Within HISS, an AlNdH6(11-20) slab (space group R-3m, No. 166) (d_slab = 6.3 Å) is found to have a magnetization M of 0.38 μB per atom.

a CrInO2(11-20) slab (space group R-3m, No. 166) (d_slab = 7.5 Å) was studied in HSE06 hybrid DFT, where its magnetization M equals 0.75 μB per atom.

Within HSE06 hybrid DFT, a FeNaGe2O6(001) slab (space group C2/c, No. 15) (d_slab = 5.3 Å) (remark: not the ground state) is found to have a magnetization M of 0.50 μB per atom.

a VBaS3(110) slab (space group Cmc21, No. 36) (d_slab = 5.7 Å) was studied in r2SCAN meta-GGA (remark: doubtful: this method may have relaxed the cell to another structure than the given one), where its magnetization M equals 0.20 μB per atom.

A (100) film of Ti2Pd2Ag (about 15 Å thick (on the ordered crystal's own axes), with Ni for the outermost Pd) was studied in HISS, where its magnetization M equals 0.33 μB per atom.

A sheet of Tl2ReBr6 (space group C2/m) (1 layer) was studied in rVV10 (remark: not the ground state), where its magnetization M equals 0.33 μB per atom.

Within TM, the (100) surface of NpFe2Ge2 (space group I4/mmm) (4.0 Å film) is found to have a magnetization M of 0.19 μB per atom.

Within DFT (PBEsol), a TbNaS2(11-20) slab (space group R-3m, No. 166) (d_slab = 7.9 Å) is found to have a magnetization M of 1.50 μB per atom.

Cu6PdNiRu2Co4 (space group Amm2, No. 38) was studied in r2SCAN meta-GGA, where its magnetization M equals 0.62 μB per atom.

Within DFT (PBEsol), the (001) surface of A15 Fe (space group Pm-3n) (5.0 Å film) is found to have a magnetization M of 2.47 μB per atom.

a Sn6Fe4Y(001) slab (space group I-42m, No. 121) (d_slab = 14.1 Å) was studied in HSE06 hybrid DFT, where its magnetization M equals 0.94 μB per atom.

Within HLE16, a RuPbTeO6(11-20) slab (space group P312, No. 149) (d_slab = 5.3 Å) is found to have a magnetization M of 0.00 μB per atom.

Within HSEsol, a PbCdEu(11-20) slab (space group P63mc, No. 186) (d_slab = 5.0 Å) is found to have a magnetization M of 2.33 μB per atom.

A (110) film of HfTi2Se (about 10 Å thick (on the ordered crystal's own axes), with Mn for the outermost Ti) was studied in HSE06 hybrid DFT (remark: doubtful), where its magnetization M equals 0.54 μB per atom.

SnNi3Pt4 (space group I4/mmm, No. 139) was studied in AM05, where its magnetization M equals 0.24 μB per atom.

a Cu2Pt3Fe(010) slab (space group Cmmm, No. 65) (d_slab = 5.8 Å) was studied in r2SCAN meta-GGA, where its magnetization M equals 0.76 μB per atom.

Within PBEsol+SOC, CuAuNiCoN (space group Pmmm, No. 47) is found to have a magnetization M of 0.26 μB per atom.

Within DFT (PBEsol), the (11-20) surface of MnCuGa (space group P-6m2) (8.1 Å film) is found to have a magnetization M of 1.05 μB per atom.

MnFe3Co10 (space group Pm) was studied in r2SCAN meta-GGA, where its magnetization M equals 2.15 μB per atom.

Within WC, a Co3Mo(100) slab (space group Pmmn, No. 59) (d_slab = 8.0 Å) is found to have a magnetization M of 0.48 μB per atom.

Within r2SCAN meta-GGA, a Fe2VSc(110) slab (space group P4/mmm, No. 123) (d_slab = 4.1 Å) (remark: doubtful) is found to have a magnetization M of 0.38 μB per atom.

Within r2SCAN meta-GGA, the (10-10) surface of Ni5Al (space group P-62m) (14.9 Å film) is found to have a magnetization M of 0.37 μB per atom.

a TiK2F5(100) slab (space group Immm, No. 71) (d_slab = 6.0 Å) was studied in DFT (PBEsol), where its magnetization M equals 0.12 μB per atom.

an Ir8Fe(110) slab (space group I4/mmm, No. 139) (d_slab = 11.4 Å) was studied in HSE06 hybrid DFT, where its magnetization M equals 0.43 μB per atom.